compound	space group	theory	result
Fe3Pt3PdNi5	Pm	EAM (force field)	shear modulus (VRH average) 51.04 GPa; isotropic Young's modulus in the Voigt–Reuss–Hill (VRH) scheme 139.6 GPa; Poisson's ratio from the Hill-averaged bulk and shear moduli 0.368; longitudinal wave velocity of the polycrystalline aggregate 4.311 km/s; polycrystalline shear wave velocity 1.972 km/s; θ_D from elastic constants 287.8 K
PdCo3	R-3m	PET-OMat-S (machine-learned potential)	formation energy 0.1 eV atom⁻¹